Simulation summary

isolated system of one neutral arsenic atom and one neutral yttrium atom, most stable electronic state found by scalar-relativistic r²SCAN -> energy of the HOMO with the atoms 1.3 Å apart -3.37 eV, energy of the HOMO with the atoms 1.4 Å apart -2.96 eV, energy of the HOMO with the atoms 1.5 Å apart -3.30 eV, energy of the HOMO with the atoms 1.6 Å apart -3.68 eV, energy of the HOMO with the atoms 1.8 Å apart -3.70 eV, energy of the HOMO with the atoms 2 Å apart -3.86 eV